DFT results

Task: estimate the DD-PBE0 result for diffusion of the Ge interstitial or interstitialcy along the Σ19 (331)[1-10] symmetric tilt grain boundary in diamond-cubic Si (charge 0) (remark: not checked against measurements).
Answer: E(segregated defect) − E(same defect in bulk Si) -1.41 eV